{"formula": "Ca2ZrO4", "sg": "I4/mmm", "case": "on the lattice of Ca2MoO4", "xc": "HSE06+BSE", "binding energy of the lowest direct exciton [eV]": 0.599, "refractive index at 589 nm with excitons": 2.117}
{"formula": "C4H9NO2Se", "sg": "P-1", "xc": "HSE06+BSE", "binding energy of the lowest direct exciton [eV]": 2.013, "energy of the lowest bright exciton [eV]": 4.264, "refractive index at 589 nm with excitons": 1.829}